Computed values

Task: estimate the DD-RSH-CAM result for a substitutional Ni impurity at the Ga site in AlAs8Ga7 (space group F-43m) (ordered alloy, Wyckoff position 4a, coordinated by 4 As at an average distance of 2.46 Å) (remark: this charge state isn't settled).
Answer: nearest-neighbor Ni-As distance (charge state -1) 2.45 Å and off-center distance of the Ni dopant, charge state -1 0.08 Å

Q: What does HSE06 give for a substitutional Ni impurity at the Al site in Al2AsSb (space group P-4m2) (alloy with an ordered atomic arrangement)?
A: The nearest-neighbor Ni-As distance (charge state 0) is 2.39 Å, the off-center distance of the Ni dopant, charge state 0 is 0.23 Å, the nearest-neighbor Ni-As distance (charge state -1) is 2.41 Å and the off-center distance of the Ni dopant, charge state -1 is 0.19 Å.

Task: estimate the DD-RSH-CAM result for Ni at an interstitial site in CuAu-ordered AlAs2Ga (space group P-4m2) (alloy with an ordered atomic arrangement) (remark: this charge state isn't settled).
Answer: nearest-neighbor Ni-As distance (charge state +2) 2.49 Å, nearest-neighbor Ni-As distance (charge state +1) 2.37 Å and nearest-neighbor Ni-As distance (charge state -1) 2.42 Å